Computed values

trigonal Fe2Al3 [#164] by DFT-r2SCAN (remark: not the ground state; doubtful) → C44 67.31 GPa, element-resolved orbital moment for the most magnetic element 0.059 μ_B, VRH Poisson's ratio 0.257, speed of sound (longitudinal, polycrystalline) 6.784 km s⁻¹, S-wave velocity of the polycrystalline material 3.881 km s⁻¹, θD from elastic constants 524.3 K
trigonal Sc3As2S [#164] by PET-MAD-S 1.6 (machine-learned potential) → C44 69.44 GPa, VRH Poisson's ratio 0.220, speed of sound (longitudinal, polycrystalline) 6.041 km s⁻¹, S-wave velocity of the polycrystalline material 3.618 km s⁻¹, θD from elastic constants 442.2 K
hexagonal ScAgO2 [#194], at the lattice parameters of LuAgO2 by PET-MAD-S 1.6 (machine-learned potential) → C44 21.64 GPa, VRH Poisson's ratio 0.276, speed of sound (longitudinal, polycrystalline) 5.196 km s⁻¹, S-wave velocity of the polycrystalline material 2.889 km s⁻¹, θD from elastic constants 383.5 K
cubic Fe3As [#223] by DFT-PBEsol → C44 58.79 GPa, maximum spin magnetic moment on a single atom 2.277 μ_B, VRH Poisson's ratio 0.304, speed of sound (longitudinal, polycrystalline) 5.833 km s⁻¹, S-wave velocity of the polycrystalline material 3.093 km s⁻¹, θD from elastic constants 454.0 K